inverse spinel Zn2SnO4 (Imma); hybrid DFT (HSE06); formation energy: -1.6 eV/atom
Fe8Ni (I4/mmm); DFT (PBEsol); formation energy: 0.1 eV/atom
TmPdGa5 (P4/mmm); DFT (r2SCAN); formation energy: -0.5 eV/atom
La2CuAl7 (P4mm); DFT (r2SCAN); formation energy: -0.5 eV/atom
Mn2RhPb3 (Cmmm); DFT (r2SCAN); formation energy: 0.0 eV/atom
SrP2 (P2_1/c); DFT (r2SCAN); formation energy: -1.0 eV/atom
DyCu4Ag (F-43m); DFT (r2SCAN); formation energy: -0.2 eV/atom
liberite (lithium beryllium silicate); hybrid DFT (HSE06); formation energy: -2.7 eV/atom
Ca2Pd2Ga (C2/c); DFT (r2SCAN); formation energy: -0.8 eV/atom
PdIn31Sn16Se16 (P2); r²SCAN+rVV10; formation energy: -0.3 eV/atom
Li2SnTeO6 (Pnn2); r²SCAN+rVV10; formation energy: -1.8 eV/atom
CaLaMgTaO6 (Pc); r²SCAN+rVV10; formation energy: -3.5 eV/atom